Computed values

Q: What does PBEsol give for Zr at the Mo(110)/TaN(0001) coincidence interface with Ta-terminated WC-type TaN (one impurity atom per 1.05 nm², near-coincidence match of 15:14 surface cells, in-plane rotation 0.4°, misfit accommodated by straining TaN 1.4% and -0.7%) (remark: not checked against measurements; an idealized interface, with no sites tried inside the TaN)?
A: The segregation energy from a substitutional site in bulk Mo (negative if bound) (most stable site) is 0.08 eV.

Q: What does PBEsol give for the band of the rock of CH3 bonded to N (the 2nd highest in wavenumber of 4 such; one mode per cell) at the reacting site after the step SiMe3(NMe2) → SiMe3* + NMe2* on bare Cu(100) (1.0 nm² cell) (remark: not checked against measurements; the product may have lower forms)?
A: The infrared intensity (per cell, field normal to the surface) is 0.0 km/mol.

Q: What does rev-vdW-DF2 give for Ni(CO)₄ adsorbed on Si-terminated NiSi₂(111) precovered with 5.2 H per nm² (1.15 nm² of surface per periodic cell) (remark: an adsorbed state may be short-lived)?
A: The Ni-C bond length within the adsorbate is 1.81 Å and the C-O bond length within the adsorbate is 1.15 Å.

Q: What does LAK on r2SCAN geometries give for an O atom (bonded to 1 In and 3 Zn; 2.68 Å from the defect) at an O vacancy holding two H (charge +2; as one H on metal and a hydroxyl; the missing O was bonded to 1 In and 3 Zn; nearest metals Zn at 1.9 Å, Zn at 2.0 Å, In at 2.2 Å, Zn at 2.2 Å and Zn at 2.8 Å) in amorphous In-Zn-O with In:Zn = 1:2 (remark: such values missed their lab check; a learned potential made the glass)?
A: The quadrupole coupling C_Q of ¹⁷O is -2.30 MHz.

Task: estimate the r2SCAN+rVV10 result for Mn at the Mo(110)/bilayer graphene coincidence interface (solute density one per 1.12 nm², 16:22 coincidence cell, 6.2° rotation, graphene strained by -0.1% and -2.6%) (remark: the same calculation in r2SCAN missed its lab check; an idealized interface, with no sites tried inside the graphene).
Answer: Rice-Wang change in the work of separation per solute atom (negative if embrittling) (solute on the graphene fracture surface) 3.40 eV and change in the work of separation per area (solute on the graphene fracture surface) 0.49 J/m²

Q: What does HSE06 give for an added Cl atom (bonded to 1 O at 1.67 Å and 1 Zr at 3.13 Å with an angle of 105°; 0.5 Å into the amorphous SiO2 from the interface) at an O vacancy with added Cl (charge +3; 0.5 Å into the amorphous SiO2 from the interface) in a stack of o-Hf₀.₅Zr₀.₅O₂(100) on a-SiO₂ (remark: one small model of the interface; the alloy is an ordered stand-in)?
A: The intrinsic-atomic-orbital (IAO) charge of Cl (ground state) is 0.39 e.

Task: estimate the LAK on r2SCAN geometries result for a Ga atom (bonded to 4 O and 1 H; to 4 O without the defect; 1.82 Å from the defect) at an O vacancy holding two H (charge 0; as two H on metals; the missing O was bonded to 3 Ga; nearest metals Ga at 1.7 Å, Ga at 1.9 Å, Ga at 2.1 Å, Zn at 2.9 Å and Ga at 3.0 Å) in amorphous Ga-Zn-O with Ga:Zn = 5:1 (remark: such values missed their lab check; a learned potential made the glass).
Answer: quadrupole coupling C_Q of ⁷¹Ga 15.0 MHz

Q: What does DD-PBE0 on HSE06 geometries give for Ta on Hf's site next to Y on Zr's site in HfZrO4 (Pc) (polar orthorhombic phase, Hf and Zr in alternate (001) planes, charge +1, spin 1/2, about C1 symmetry, nucleus: Zr with 7 O at 1.98 to 2.32 Å, 3.1 Å from the atom with the most spin) (remark: a lower, rearranged state exists; the isotropic part is numerically unsure by about 3 MHz; the isotropic part lacks core polarization)?
A: The isotropic ⁹¹Zr hyperfine coupling a is 2.72 MHz.

Q: What does LDA give for anion-site S-doped P21/c monoclinic ZrO₂ at 1.56% of anion sites (supercell of Zr₃₂O₆₃S, σij = 0 for all components) (remark: not checked against measurements)?
A: The energy relative to the polar Pca21 phase is -42.8 meV per formula unit.

Task: estimate the r2SCAN on r2SCAN+rVV10 geometries result for a Sn atom (bonded to 2 N, and to 2 Si of the surface) of intact adsorbed Sn(NMe2)4 on bare TiSi₂ (001) substrate (C54 phase) (adsorbate coverage of 0.64 per nm²) (remark: the thin slab distorts; the surface is metastable, as it has a lower form; partly dissociated, with a bond stretched by over 18%; at best metastable, as a reacted form is lower).
Answer: Bader charge of Sn (ground state) 1.57 e, Bader charge of Sn (with the core hole, counting its charge) 1.50 e and adsorbate's gain of Bader electrons with the core hole (which overstates the charge transfer) 0.98

Task: estimate the PBEsol result for the band of the rock of CH3 bonded to Si (the lower in wavenumber of 2 such; one mode per cell) at the reacting site after the step O-H* + SiMe3(NEt2) → O-SiMe2(NEt2)* + CH4 on (101)-oriented alpha-cristobalite SiO₂ with 4.9 Q3 Si-OH surface sites per nm² (cell covering 1.6 square nanometres) (remark: not checked against measurements; the product may have lower forms).
Answer: infrared intensity (per cell, field normal to the surface) 1.3 km/mol

Q: What does r2SCAN-D4//ωB97X-D3(BJ) give for gaseous TaS (name: tantalum monosulfide) (remark: not checked against measurements; includes a large, rough spin-orbit shift; a ground state's spin is unsure; this method's vertical and adiabatic electronic energies are in an impossible order, so at least one is poor)?
A: The adiabatic electron affinity is 1.37 eV.